Computed values

compound & symmetry & system & functional & remark & principal ²⁷Al hyperfine coupling of smallest magnitude [MHz] & intermediate-magnitude principal component of A(²⁷Al) [MHz] & largest-magnitude principal value of the ²⁷Al hyperfine tensor [MHz] \\
\hline
α-aluminum(III) oxide & R-3c, #167 & O-H pair ($\mathrm{O_{i}}$–$\mathrm{H_{i}}$), charge 0, spin 1/2, about C1 symmetry, nucleus: Al with 6 O at 1.80 to 2.24 Å, 1.8 Å from the atom with the most spin & HSE06 & this charge is never the stable one; the isotropic part lacks core polarization & -12.5 & -16.1 & -16.3 \\